DFT results

compound  symmetry  system  theory  remark  result
a-InGaZnO₄ with 6.9 surface OH sites per nm²  -  band of the bend of OH bonded to Ga and W (the higher in wavenumber of 2 such; one mode per cell) at the reacting site before the step O-WF5* + H2O → O-WF4(OH)* + HF (earlier: WF6 binds at O-H and loses F as HF), cell area 1.2 nm²  PBEsol  such values missed their lab check in r2SCAN+rVV10; one small patch, and a learned potential made the glass  harmonic vibrational frequency 894 cm^-1
wurtzite ZnO  P63mc  Cu on Zn's site next to S on O's site, charge +2, C1 symmetry, local vibrational mode: the highest of 3 found about its light atoms, mainly a stretch of O-S  PBEsol at r²SCAN's lattice  its lab check passed, but had no case like this  harmonic frequency 721 cm^-1
Mo(110) with no preadsorbed species  -  band of the rock of CH2 bonded to C and Ru (mixed with the rock of CH3 bonded to C; C-C stretch of CH3 bonded to C; the higher in wavenumber of 2 such; one mode per cell) at the reacting site after the step Ru(dmbd)(CO)3 → Ru(dmbd)(CO)2* + CO* (dmbd = 2,3-dimethylbutadiene), cell area 1.1 nm²  r²SCAN+rVV10  such values missed their lab check in r2SCAN+rVV10; the product may have lower forms  harmonic vibrational frequency 1202 cm^-1
α-cristobalite SiO2(101) with 4.9 single silanols per nm²  -  loss peak (mostly the O-H stretch of weakly hydrogen-bonded OH bonded to Si) in the infrared difference spectrum (after less before, reacting groups only, field normal to the surface, 20 cm-1 line width) of the step O-SiMe3* + Si2Cl6 → O-Si(SiCl3)Cl2* + SiMe3Cl (earlier: SiMe3(NMe2) binds at O-H and loses NMe2 as HNMe2; SiCl3 = trichlorosilyl), 1.6 nm² cell  r²SCAN+rVV10  such values missed their lab check in r2SCAN+rVV10; the product may have lower forms  harmonic vibrational frequency 3692 cm^-1
cubic In₂O₃  -  Si_In-Ge_In pair, charge +2, C1 symmetry, local vibrational mode: the highest of 5 found about its light atoms, mainly a stretch of O-Si  PBEsol at r²SCAN's lattice  its lab check passed, but had no case like this  harmonic frequency 766 cm^-1
BN  F-43m  interstitial N, charge 0, D2 but nearly D2d symmetry, local vibrational mode: the 2nd highest of 2  RPBE at r²SCAN's lattice  may lie within the host's longitudinal optical band  harmonic frequency 1367 cm^-1
4H-SiC  P63mc  Mg on Si's site next to Ti on Si's site, 4H polytype, charge 0, C1 symmetry, local vibrational mode: the 2nd highest of 4, mostly of atoms other than the defect's Mg, in a phonon gap  r2SCAN  its lab check passed, but had no case like this; the ground state's spin is unsure  harmonic frequency 668 cm^-1; harmonic mode frequency ω (defect Mg as ²⁶Mg instead of ²⁴Mg) 668 cm^-1; harmonic frequency with ¹³C replacing one ¹²C atom 2.12 Å from the defect's Mg 655 cm^-1
Si(001)-2×1 with adsorbed H on all spectator sites  -  band of the symmetric Si-H stretch of SiH3 bonded to Si (one mode per cell) at the reacting site after the step SiH3CH3(g) → SiH3* + CH3* (at the two atoms of one dimer (bare Si and bare Si)), cell area 2.4 nm²  rev-vdW-DF2  the product may have lower forms  harmonic vibrational frequency 2122 cm^-1
Ru(0001) with no preadsorbed species  -  band of the Mo-Cl stretch of Cl bonded to Mo and Ru (one mode per cell) at the reacting site before the step MoCl3* → MoCl2* + Cl* (earlier: MoCl5 dissociates at its bond to Cl, then the fragment gives Cl to the face), cell area 1.0 nm²  rev-vdW-DF2  such values missed their lab check in r2SCAN+rVV10; other bonds also changed, which the equation doesn't show  harmonic vibrational frequency 320 cm^-1
cubic ZnSe  -  Li_Zn, charge -1, Td symmetry, local vibrational mode: the only one, 3-fold degenerate  PBEsol at r²SCAN's lattice  -  harmonic vibrational frequency (64-site supercell, single k-point) 364 cm^-1
β-Si3N4(0001) with 6.0 NH2 and 6.0 NH per nm²  -  band of the symmetric C-H stretch of CH3 bonded to O (2 modes per cell) at the reacting site after the step N-H* + SiPh(OMe)3 → N-SiPh(OMe)2* + MeOH, 1.5 nm² cell  r²SCAN+rVV10  such values missed their lab check in r2SCAN+rVV10; the product may have lower forms  intensity-weighted ⟨ν̃_harm⟩ 2982 cm^-1; Morse-corrected vibrational frequency 2850 cm^-1; harmonic wavenumber with deuterium substituted for hydrogen 2136 cm^-1
alpha-Al₂O₃  R-3c  N_O-Ga_Al pair, charge -1, C1 symmetry, local vibrational mode: the only one  r2SCAN  its lab check passed, but had no case like this  harmonic frequency 948 cm^-1; harmonic vibrational frequency with the defect's ¹⁴N replaced by ¹⁵N 924 cm^-1
zinc blende GaAs  -  Va_Ga-Si_Ga pair, charge -2, Cs symmetry, local vibrational mode: the 3rd highest of 3  PBEsol at r²SCAN's lattice  -  harmonic vibrational frequency (64-site supercell, single k-point) 343 cm^-1
bare hexagonal La2O3(0001)  -  band of the antisymmetric Si-C stretch of CH3 bonded to Si (mixed with the rock of CH3 bonded to Si; 2 modes per cell) at the reacting site after the step SiMe3(NMe2) → SiMe3* + NMe2*, 1.2 nm² cell  r²SCAN+rVV10  such values missed their lab check in r2SCAN+rVV10; the product may have lower forms  intensity-weighted ⟨ν̃_harm⟩ 678 cm^-1; harmonic wavenumber with deuterium substituted for hydrogen 550 cm^-1
rock salt MgO  -  Li_Mg-B_Mg pair, charge 0, Cs symmetry, local vibrational mode: the 3rd highest of 4, mostly of atoms other than the defect's B and Li  HSE06 at r²SCAN's lattice  its lab check passed, but had no case like this  harmonic frequency 870 cm^-1
hydroxylated monoclinic HfO2(-111), with 2.3 terminal OH and 2.3 bridging OH per nm²  -  band of the Hf-O stretch of OH bonded to two Hf (mixed with the bend of OH bonded to two Hf; the higher in wavenumber of 2 such; one mode per cell) at the reacting site before the step O-H* + O-HfCl3* → (O)2HfCl2* + HCl (earlier: HfCl4 binds at O-H and loses Cl as HCl), 1.3 nm² cell  PBEsol  such values missed their lab check in r2SCAN+rVV10; less sure, as it couples to atoms that were held  harmonic vibrational frequency 597 cm^-1